Simulation summary

FeCo2NiB4 in Pm, -2% biaxial strain parallel to (010) / DFT (LDA) / lattice parameter along the a axis: 3.792 Å / b: 3.089 Å / lattice constant c: 4.955 Å / volumetric mass density: 7.886 g/cc / mean nearest-neighbor separation: 1.926 Å / d_min(Co–first shell): 1.986 Å